Calculated properties

Formula  Symmetry  Functional  Mean on-site interatomic force constant (IFC) for Ce [N/m]  Mean on-site interatomic force constant (IFC) for H [N/m]  Mean on-site interatomic force constant (IFC) for C [N/m]  Mean on-site interatomic force constant (IFC) for O [N/m]
Ce(HCO₂)₃  R3m, rhombohedral  r2SCAN+U  188  222  926  414